Calculated properties

compound & symmetry & case & method & remark & result \\
\hline
RbK2Bi & P-6m2 & - & PET-MAD-S 1.6 (machine-learned potential) & - & formation energy -0.5 eV per atom \\
TaNi2S3 & P21/m & - & r2SCAN+D3(BJ) & - & cell volume per atom 17 Å³ per atom \\
PtNi$_{3}$ & I4/mmm, no. 139 & neutral missing Pt atom, 32-site supercell, μ_Ni at the Ni-rich limit & r2SCAN+rVV10 & doubtful: it includes the strain energy of another functional's geometry & defect formation enthalpy ΔH$_{f}$ 2.0 eV \\
ordered Mg$_{0.5}$Hg$_{0.5}$Se(0 1 0) & Cm, no. 8 & 10.7-Å-thick slab & HSE03 & - & valence band maximum below the vacuum level 6.2 eV \\
tetragonal FeGe$_2$RuSr & I$\bar{4}$m2 & neutral Ru vacancy (VRu), 25 atoms per supercell & DFT-HSE06 & - & mean density of states in a window of roughly ±0.4 eV centred on E$_{F}$ 0.281 states/eV per atom; spin polarisation of the electronic states near the Fermi level 16.05 %; M$_{tot}$ per cell 12.87 μ_B; largest on-site spin moment 2.981 μ_B \\
MgScZr & P4/nmm, no. 129 & neutral Zr-on-Sc antisite, 24 atoms per supercell, pure elements as reference & SevenNet-0 (machine-learned potential) & - & defect formation enthalpy ΔH$_{f}$ 0.3 eV \\
AlSiP & P3m1, no. 156 & Ga atom occupying an Al lattice site (next to 3 P and 1 Si), substitution level 1/18 & DD-r2SCANH & - & computed max. energy gap near E$_{F}$ 1.803 eV; computed energy gap between occupied and unoccupied states 1.803 eV \\
Zr$_{4}$TiIn$_{3}$(1 0 0) & I4/mmm, no. 139 & 10.8-Å-thick slab & DFT-r2SCAN & - & mean density of states in a window of roughly ±0.2 eV centred on E$_{F}$ 0.943 states/eV per atom \\
CaZn2Ga3 & P6/mmm & Au substituting for Zn, 1 in 12 & DFT (LDA) & - & mean density of states in a window of roughly ±0.4 eV centred on E$_{F}$ 0.333 states/eV per atom \\
LaPd2Ga & P63/mmc & (10-10) surface, 7.6 Å film & DFT-r2SCAN & doubtful & mean density of states in a window of roughly ±0.2 eV centred on E$_{F}$ 0.577 states/eV per atom \\
ordered Cd$_{0.8}$Zn$_{0.2}$Te(1 0 0) & I$\bar{4}$, no. 82 & 10.1-Å-thick slab & N12-SX & - & electron affinity 3.6 eV \\
GaPS3Se & P1 & - & PET-MAD-S 1.6+D3(BJ) (machine-learned potential) & - & cell volume per atom 23 Å³ per atom \\
PbN3Br & Pnma & (010) surface, 8.4 Å film & HISS & - & valence band maximum below the vacuum level 7.0 eV \\
WPt$_{2}$ & Immm, no. 71 & In atom occupying a Pt lattice site, 5.56% In-doped & DFT-r2SCAN & - & mean density of states in a window of roughly ±0.4 eV centred on E$_{F}$ 0.511 states/eV per atom \\
Si$_{4}$C & Imm2, no. 44 & neutral missing Si atom (site 3 of 5), 30-site supercell, μ_C at the C-rich limit & OFR2 & doubtful: it includes the strain energy of another functional's geometry & defect formation enthalpy ΔH$_{f}$ 1.6 eV \\
AlB$_{2}$N$_{3}$ & P6$_{3}$/mcm, no. 193 & sheet, 1 ML & r2SCAN+rVV10 & - & energy of cleavage 0.3 J/m² \\
TaWAu(1 0 0) & P4/nmm, no. 129 & 4.9-Å-thick slab & DFT-PBEsol & - & work function Φ 4.1 eV \\
SrNiGe$_{2}$(1 0 0) & Cmmm, no. 65 & 10.3-Å-thick slab & MACE-MPA-0 (machine-learned potential) & - & surface formation energy 0.8 J/m² \\
ordered CdS$_{0.6}$Te$_{0.4}$(11$\bar{2}$0) & R3m, no. 160 & 4.3-Å-thick slab & HISS & - & valence band maximum below the vacuum level 6.5 eV \\
AtBr$_{2}$Cl & Cmc2$_{1}$, no. 36 & - & optB88-vdW & - & formation energy -0.5 eV per atom \\
NaAg$_{2}$InCl$_{6}$ & R3, no. 146 & Cd atom occupying an In lattice site, 14.3% Cd-doped & r2SCAN+D3(BJ) & - & M$_{tot}$ per cell 1 μ_B; largest on-site spin moment 0.108 μ_B \\
Re$_{3}$PtFe$_{4}$ & Fmm2, no. 42 & - & HISS & - & computed band gap 0.0 eV \\
chalcopyrite BeGeAs$_{2}$ & - & - & DFT-r2SCAN & - & crystallographic density D$_{x}$ 4.850 g/cm^3; ⟨d$_{NN}$⟩ 2.303 Å; a 5.404 Å; unit cell dimension c 10.86 Å; average distance from Be to its 4 nearest neighbors 2.259 Å \\
BaMo$_{3}$Te$_{3}$(0001) & P6$_{3}$/m, no. 176 & 11.4-Å-thick slab & rMS-RPBEl & - & computed band gap 0.0 eV \\
Cs$_{4}$TeHI(1 0 0) & I4mm, no. 107 & 11.3-Å-thick slab & HSEsol & - & computed minimum direct band gap 2.117 eV \\
ScVAu$_{4}$ & P4/mmm, no. 123 & Zn atom occupying an Au lattice site (next to 5 Au, 4 Sc and 1 V), substitution level 1/16 & DFT-r2SCAN & - & mean density of states in a window of roughly ±0.4 eV centred on E$_{F}$ 0.443 states/eV per atom; spin polarisation of the electronic states near the Fermi level 34.07 %; M$_{tot}$ per cell 7.67 μ_B; largest on-site spin moment 2.220 μ_B \\
ordered In$_{0.75}$Ga$_{0.25}$P$_{0.5}$Sb$_{0.5}$ & P3m1, no. 156 & Sn atom occupying an In lattice site (next to 3 P and 1 Sb), 8.33% Sn-doped & SOGGA & doubtful: the moment doesn't fit the electron count, so bands are partly filled on this k-mesh & M$_{tot}$ per cell 0.558 μ_B; largest on-site spin moment 0.087 μ_B \\
rhombohedral samarium oxyfluoride & - & - & HISS & - & net magnetic moment μ 1.7 μ_B/atom \\
Sc$_{3}$SiN(1 0 0) & P4/mbm, no. 127 & 9.1-Å-thick slab & DFT (LDA) & doubtful: it includes the strain energy of another functional's geometry & surface formation energy 1.7 J/m² \\
ordered Mg$_{0.25}$Hg$_{0.5}$Zn$_{0.25}$Te(11$\bar{2}$0) & R3m, no. 160 & 6.8-Å-thick slab & HLE16 & - & electron affinity 4.7 eV \\
Zr5P2Se4 & C2/m & neutral Zr vacancy (site 2 of 3), 33-atom cell, from the pure elements & MS-B86bl & doubtful: it includes the strain energy of another functional's geometry & defect formation enthalpy ΔH$_{f}$ 2.2 eV \\
Sr$_{4}$RuFeO$_{8}$ & Cmmm, no. 65 & neutral missing O atom (next to 1 Ru), cell size N$_{atoms}$ = 28 & DFT-HSE06 & - & mean density of states in a window of roughly ±0.4 eV centred on E$_{F}$ 0.014 states/eV per atom; M$_{tot}$ per cell 16 μ_B; largest on-site spin moment 4.092 μ_B \\